Calculated properties

Hf₃Co₂Si₂Ge in No. 36 by SevenNet-0 (machine-learned potential) → transverse speed of sound in a polycrystal 2.071 km/s, elastic Debye temperature 278.8 K
Ta2Mn7FeCd2 in Pm by MACE-MPA-0 (machine-learned potential) → transverse speed of sound in a polycrystal 2.479 km/s, elastic Debye temperature 348.0 K
LaPt₃Au in No. 44 by GGA-PBEsol → transverse speed of sound in a polycrystal 1.147 km/s, elastic Debye temperature 145.1 K
K₃Rb₂AuO₂Te in No. 115 by MACE-MPA-0 (machine-learned potential) → transverse speed of sound in a polycrystal 1.795 km/s, elastic Debye temperature 187.1 K
Li₃Al₂GaS₆ in No. 8 by SevenNet-l3i5 (machine-learned potential) → transverse speed of sound in a polycrystal 2.466 km/s, elastic Debye temperature 316.7 K
Na₂CdBrCl₃ in No. 38 by GGA-PBEsol → transverse speed of sound in a polycrystal 1.795 km/s, elastic Debye temperature 201.8 K
Zn₃CdSSe₂Te in No. 6 by Stillinger-Weber (force field) → transverse speed of sound in a polycrystal 2.518 km/s, elastic Debye temperature 287.6 K
Zn6Te5Se in I222 by Stillinger-Weber (force field) (remark: doubtful: it relaxed to a cell whose proportions differ from the given one's by over 8%) → transverse speed of sound in a polycrystal 1.893 km/s, elastic Debye temperature 214.3 K
TiNb₅Ni₉ in No. 8 by PET-OMat-S (machine-learned potential) → transverse speed of sound in a polycrystal 2.353 km/s, elastic Debye temperature 331.5 K
Ti5V3N2 in I4/mmm by HSE → transverse speed of sound in a polycrystal 4.782 km/s, elastic Debye temperature 668.1 K
HfSc₂Pt₂Ag₃ in No. 38 by MACE-MPA-0 (machine-learned potential) → transverse speed of sound in a polycrystal 1.845 km/s, elastic Debye temperature 228.9 K
ZnCdSn2Sb4 in I-4 by PET-MAD-S 1.6 (machine-learned potential) → transverse speed of sound in a polycrystal 1.912 km/s, elastic Debye temperature 197.7 K